Calculated properties

DFT (r2SCAN) gives K2TiF6 in P-3m1 an electron density of states mass of 28 m_e, an effective density of conduction states at 300 K of 3.7e+21 per cm³, a distance to the next conduction band of 0.00 eV, a hole mass of 11 m_e, a hole density of states mass of 28 m_e and an effective density of valence states at 300 K of 3.6e+21 per cm³.

r2SCAN shifted to the HSE06 gap predicts that Ag2HgCl2F2 in C2/m, #12 has a calculated onset above band gap of 0.44 eV, an onset of direct absorption at 10 per μm of 3.54 eV, a direct absorption at 589 nm of 0.00 per μm and an efficiency of an ideal solar cell 0.5 μm thick by direct absorption of 10.3 %.

DFT (r2SCAN) predicts that Fe4CoSiB2 in I4/mcm, #140 has a formation energy of -0.22 eV per atom.

hybrid DFT (HSE06) predicts that Sr3OSe2 in C2/c, #15 has a calculated band gap of 3.57 eV.

DFT (r2SCAN) predicts that PuOs4P12 in Im-3 has a net magnetic moment of 0.25 μB per atom.

hybrid DFT (HSE06) predicts that Fr2Cu2HfSe4 in C222, #21 has a calculated least direct gap of 3.03 eV, a calculated band gap with spin-orbit coupling of 2.73 eV and a calculated least direct gap with spin-orbit coupling of 3.02 eV.

DFT (r2SCAN) gives Li3Ga2 in R-3m a shear modulus of 38.3 GPa, a Young's modulus of 88.2 GPa, a Poisson ratio of 0.15, a density of 3.58 g/cm³, a hydrostatic bulk modulus of 41.9 GPa and a universal anisotropy index of 1.7.

DFT (r2SCAN) predicts that Rb2AgCdBr5 in Cmc21, #36 has a r2SCAN gap without the coupling of 2.35 eV.

DFT (r2SCAN) predicts that Pd7Pt5 in C2/m, #12 has a unscreened plasma energy of free electrons of 6.25 eV, a least unscreened plasma energy over polarisations of 4.99 eV, a plasmonic quality −ε1/ε2 at 633 nm of 1.3, a sunlight absorbed by an opaque piece of 19 %, a daylight through a 10 nm film of 22 % and a width of hyperbolic range of 0.00 eV.

r2SCAN+U predicts that CoInF6 in P-1, #2 has an elastic constant (C24) of 22.7 GPa, an elastic constant (C25) of 8.4 GPa, an elastic constant (C26) of -3.2 GPa, an elastic constant (C34) of -1.3 GPa, an elastic constant (C35) of 0.2 GPa and an elastic constant (C36) of -1.7 GPa.

r2SCAN+rVV10 shifted to the HSE06 gap predicts that C14H11Cl3N4O2 in P-1, #2 has a refractive index at long wavelengths of 1.80, an electronic permittivity of 3.23, a refractive index at 589 nm of 1.84, a birefringence at long wavelengths of 0.256, a birefringence at 589 nm of 0.281 and a Abbe number of 22.

hybrid DFT (HSE06) gives BiMoO4F in P21/c a calculated least direct gap of 4.27 eV, a calculated band gap with spin-orbit coupling of 3.82 eV and a calculated least direct gap with spin-orbit coupling of 3.94 eV.